Simulation summary

Crystal  Symmetry  System  Method  Remark  Result  measured
Rb3AuC4  I4/mmm  -  r2SCAN  -  energy of formation 0.19 eV per atom  -
VCsCl₃  No. 221  -  PBEsol  -  width W of the frontier d bands 3.02 eV; strongest hopping in the frontier d bands 0.362 eV; dimensions in which the strong hoppings join the ions 3; spread of the frontier d orbitals' levels 0.94 eV  -
α-Ti  P63/mmc  -  r2SCAN  -  energy of formation 0.02 eV per atom  -
PtTm₃  No. 221  -  PBE  4f moments left out  net moment 0.00 μB per atom  -
RhCrTe  No. 216  -  PBEsol  -  density 8.46 g/cm³; states at Fermi level 0.79 per eV per atom  -
LiCaAlF6  P42nm  -  HSE06  -  calculated band gap 9.58 eV  LiCaAlF6 (Li2ZrF6 type, P-31c): band gap = 12.65 eV
HfRaN₂  No. 129  -  r2SCAN  -  net moment 0.00 μB per atom  -
CuCs₄Cl₅  No. 115  -  r²SCAN+rVV10  -  net moment 0.00 μB per atom  -
TiBa₂PoO₆  No. 225  -  HSE06 with spin-orbit coupling  -  excess of the least direct gap over the band gap by HSE06 with spin-orbit coupling 0.00 eV; narrowing of HSE06's band gap by spin-orbit coupling 0.79 eV  -
CdCsBrCl₂  No. 123  -  r2SCAN  -  electronic permittivity by r2SCAN 3.37  -
HfSrO₃  No. 167  -  HSE06  -  volume 13.7 Å³ per atom  -
Al₅Mn₈Ta₃  No. 221  -  r2SCAN  -  volume 14.5 Å³ per atom  -
AgCr₂K₃As₄  No. 12  -  r2SCAN  -  density 3.88 g/cm³; energy above competing phases 138 meV/atom; cohesive energy 2.73 eV/atom  -
Cs₄BS₂I₃  No. 123  NM calculation  r2SCAN  -  calculated least direct gap 3.86 eV  -
V₄O₉  No. 8  -  HSE06  -  calculated least direct gap 0.80 eV  -
V₂La₃N₆  No. 139  -  derived from the RPA on formation and cohesion (on PBEsol's orbitals)  -  formation energy per N atom by the RPA -2.35 eV  -
Mn₂AsO₆  No. 1  -  r²SCAN+U  -  volume 10.6 Å³ per atom  -
Ba2SiO3S  R-3m  -  PBE  -  net moment 0.00 μB per atom  -
MgPbF₆  No. 148  -  r²SCAN+U  -  calculated band gap 4.05 eV  -
GaGeTe  No. 164  -  DD-r²SCANH with spin-orbit coupling  -  calculated band gap 0.96 eV  -
CsMn4As3  P4/mmm  transition: Néel  r²SCAN+rVV10 fit to orders, Monte Carlo  -  Néel temperature by the fit to orders 447 K  -
LiTaOF4  C2/c  -  r²SCAN+rVV10  -  volume 12.7 Å³ per atom  -
LaLiAs₂  No. 11  -  HSE06  -  calculated band gap 0.00 eV  -
ordered Ga₀.₅Al₀.₅Se₀.₂₅S₀.₇₅  No. 156  -  r²SCAN+rVV10  -  volume 22.4 Å³ per atom  -
FeKS₂  No. 15  -  r2SCAN  -  gain of the lowest order found, collinear or not, over the try's own 0.0 meV per magnetic atom; gain of a non-collinear order with the crystal held 0.0 meV per magnetic atom; gain of a non-collinear order over the lowest collinear one 0.0 meV per magnetic atom; gain of a non-coplanar order over the lowest flat or collinear one 0.0 meV per magnetic atom; magnetisation with spins free to turn 0.00 T; net moment per magnetic atom with spins free to turn 0.00 μB  -
VTeCl₆  No. 162  -  r²SCAN+U  -  net moment 0.00 μB per atom  -
CuZrHfP₂  No. 164  -  r2SCAN  -  volume 16.2 Å³ per atom  -
MoNa₂O₄  No. 70  -  HSE06  -  calculated least direct gap 5.69 eV  MoNa2O4 (Fd-3m): optical gap = 4.57 eV (absorption edge from [F(R)hv]^2 plot, UV-Vis diffuse reflectance)
KAgCdS2  Cmme  -  HSEsol  -  net moment 0.00 μB per atom  -
NaLiCO3  P-6  -  HSE06  -  net moment 0.00 μB per atom  -
Fe₉LaSi₄  No. 140  -  r2SCAN  -  volume 13.5 Å³ per atom  -
Rh₂ScLi  No. 225  -  PBE  -  volume 14.8 Å³ per atom  -